We ran SOGGA on the neutral point defect O_i in NiAuZn6 [P4/mmm] (32-atom cell) and found that its D(E) averaged from about 0.4 eV below to about 0.4 eV above EF is 0.293 states/eV per atom.
We ran PBEsol on the neutral point defect V_Hf (4-fold site) in Hf5IrGa2 [Fmmm] (32-atom cell) and found that its D(E) averaged from about 0.4 eV below to about 0.4 eV above EF is 0.986 states/eV per atom.
We ran r²SCAN on the point defect Pb_Ru in L21 NbRu2Al (1 in 16) and found that its D(E) averaged from about 0.4 eV below to about 0.4 eV above EF is 0.375 states/eV per atom.
When Ti7WSn2C4P2 [Cm] (close pair) is calculated with r²SCAN, the D(E) averaged from about 0.4 eV below to about 0.4 eV above EF is 0.376 states/eV per atom and the pair interaction energy (negative = attractive) is -0.046 eV.
We ran r²SCAN on the point defect Ni_Al (next to 6 Al and 6 Zn) in Zn2Al3 [P-3m1] (1 in 21) and found that its D(E) averaged from about 0.4 eV below to about 0.4 eV above EF is 0.382 states/eV per atom.
When the point defect Ag_Mg in Mg4LaY [F-43m] (1 in 32) is calculated with r²SCAN, the D(E) averaged from about 0.4 eV below to about 0.4 eV above EF is 0.912 states/eV per atom.
When the point defect Hf_Sc in ScCu2Al3 [P6/mmm] (16.7% Hf) is calculated with HSE06, the D(E) averaged from about 0.4 eV below to about 0.4 eV above EF is 0.256 states/eV per atom.
We ran r2SCAN+SOC on the neutral point defect Ga_Au (5-fold site) in Ba2Au3AgGa4 [P-4m2] (30-atom cell) and found that its D(E) averaged from about 0.4 eV below to about 0.4 eV above EF is 0.484 states/eV per atom.
We ran SOGGA on the point defect K_Sr (site 2 of 2) in Sr3Fe2CoO9 [P-3m1] (1 in 9) and found that its D(E) averaged from about 0.4 eV below to about 0.4 eV above EF is 0.354 states/eV per atom, its spin polarization near EF is -47.55 %, its cell spin magnetic moment is 28.8 Bohr magnetons and its largest local spin magnetic moment μ_spin is 2.750 Bohr magnetons.
When Mg3RhAl3Si2 [P31m] is calculated with r²SCAN, the D(E) averaged from about 0.4 eV below to about 0.4 eV above EF is 0.319 states/eV per atom.
When the neutral point defect Mg_Sc in MgSc2Hf [P4/mmm] (48-atom cell) is calculated with HSEsol, the D(E) averaged from about 0.4 eV below to about 0.4 eV above EF is 0.681 states/eV per atom.
When the point defect As_Sn (site 6 of 7) in Sn7Ge2Si5 [Imm2] (1 in 14) is calculated with r²SCAN, the D(E) averaged from about 0.4 eV below to about 0.4 eV above EF is 0.192 states/eV per atom.
When the point defect Si_C (site 6 of 7) in Ta4Nb2VC7 [R3m] (4.76% Si) is calculated with optB88-vdW, the D(E) averaged from about 0.4 eV below to about 0.4 eV above EF is 0.381 states/eV per atom.
When CaY3Al8 [R3m] is calculated with LDA, the D(E) averaged from about 0.4 eV below to about 0.4 eV above EF is 0.543 states/eV per atom.
We ran vdW-DF2 on BiSb2Te4 [R-3m] (remark: doubtful) and found that its D(E) averaged from about 0.4 eV below to about 0.4 eV above EF is 0.461 states/eV per atom.
We ran SG4 on the point defect Ni_Ir in Ca4Ir [I4_1/amd] (1 in 6) and found that its D(E) averaged from about 0.4 eV below to about 0.4 eV above EF is 0.636 states/eV per atom.